{"formula": "SnGe", "sg": "C2/m", "case": "+2.25% biaxial strain in the (001) plane, other dimensions held", "xc": "GFN1-xTB (tight binding)", "lowest optical phonon at the zone centre (negative if imaginary) [cm⁻¹]": 25.70}
{"formula": "Ti₂PdZn", "sg": "P4/mmm", "xc": "DFT-PBEsol", "lowest optical phonon at the zone centre (negative if imaginary) [cm⁻¹]": 117.3}
{"formula": "LiPdIn2", "sg": "Fm-3m", "xc": "WC", "lowest optical phonon at the zone centre (negative if imaginary) [cm⁻¹]": 117.0}
{"formula": "Li₂RuAl", "sg": "F-43m", "xc": "PET-MAD-S 1.6 (machine-learned potential)", "lowest optical phonon at the zone centre (negative if imaginary) [cm⁻¹]": 237.0}